Simulation summary

gas-phase dissociative electron attachment e⁻ + Rh(acac)(C2H4) → Rh(acac)⁻ + C2H4, acac: acetylacetonato by B2GP-PLYP-D3(BJ)//ωB97X-D3(BJ) (remark: not checked against measurements; a ground state's spin is unsure) => thermodynamic threshold energy at 0 K 1.57 eV
adsorbed F atom on GaN(101̄0) with every outermost Ga capped by one NH₂ and every outermost N by one H, at an adsorbate coverage of 1.01 per square nanometre by r2SCAN+rVV10 (remark: not checked against measurements; at best metastable, as a reacted form is lower in r2SCAN+rVV10) => ΔE_ads (negative means binding) -2.47 eV, E(adsorbate/surface) − E(surface) − ½E(F₂) -1.61 eV